DFT results

HfZr5NbN7 (space group R3m, no. 160), Vac_N⁰ (site 3 of 7), 42-atom supercell, referenced to the pure elements
functional: PET-OMAD-S (machine-learned potential)
formation energy E_f: 2.09 eV

Zr2TiSn2Se10 (space group P3m1, no. 156), Vac_Se⁰ (site 7 of 10), 45-atom supercell, referenced to the pure elements
functional: MACE-MPA-0+D3(BJ) (machine-learned potential)
formation energy E_f: 1.31 eV

HfTi3C2N2 (space group P4/mmm), neutral Hf-on-Ti antisite (next to 4 C and 2 N), 32-atom cell, from the pure elements
functional: r²SCAN
formation energy E_f: -0.08 eV

CuZnCr4S8 (space group I-4m2, no. 119), Vac_S⁰ (next to 3 Cr and 1 Cu), 28-atom supercell, referenced to the pure elements
functional: HSE06
remark: doubtful: it includes the strain energy of another functional's geometry
formation energy E_f: 1.28 eV

IrNi2CuAl4 (space group Pmm2), neutral Cu-on-Ir antisite (next to 8 Al, 3 Cu and 3 Ir), 32-atom cell, from the pure elements
functional: PET-OMat-S (machine-learned potential)
formation energy E_f: 1.32 eV

Sr2AlGeAs (space group P-1), neutral Al vacancy, 30-atom cell, from the pure elements
functional: PET-MAD-S 1.6 (machine-learned potential)
formation energy E_f: 1.06 eV

Zn4STe3 (space group Amm2), neutral S vacancy, 32-atom cell, from the pure elements
functional: r²SCAN
formation energy E_f: 3.88 eV

CaScS2 (space group R-3m, no. 166), N_i⁰, 28-atom supercell, referenced to the pure elements
functional: r²SCAN
formation energy E_f: 0.80 eV

HfTi5V2N4 (space group Pm), neutral N interstitial, 36-atom cell, from the pure elements
functional: HSE06
remark: doubtful: it includes the strain energy of another functional's geometry
formation energy E_f: -2.55 eV

Pt2Pd3 (space group I4/mmm, no. 139), Vac_Pt⁰, 25-site supercell, μ_Pd at the Pd-rich limit
functional: MACE-MPA-0 (machine-learned potential)
formation energy E_f: 1.20 eV

tantalum diarsenide (space group C2/m, no. 12), Ta_As⁰ (5-fold site), 36-site supercell, μ_As at the As-rich limit
functional: r²SCAN
formation energy E_f: 4.83 eV

ZrAg2In (space group Fm-3m, no. 225), Vac_In⁰, 32-atom supercell, referenced to the pure elements
functional: PBEsol
remark: doubtful
formation energy E_f: 1.80 eV

WMo2Se2Te4 (space group P-6m2, no. 187), Mo_W⁰, 36-atom supercell, referenced to the pure elements
functional: rVV10
formation energy E_f: -0.45 eV

CaAg11Zn (space group P-1), neutral Ag vacancy (next to 9 Ag, 2 Ca and 1 Zn), 26-atom cell, from the pure elements
functional: HSE06
remark: doubtful: it includes the strain energy of another functional's geometry
formation energy E_f: 0.76 eV

Sc4PAsBi2 (space group P2/m), neutral Sc vacancy (next to 1 As, 3 Bi and 2 P), 32-atom cell, from the pure elements
functional: HSE06
remark: doubtful: it includes the strain energy of another functional's geometry
formation energy E_f: 3.63 eV

MgVCo2 (space group P4/mmm, no. 123), Va_Mg⁰, 32-atom supercell, referenced to the pure elements
functional: PBEsol
formation energy E_f: 2.18 eV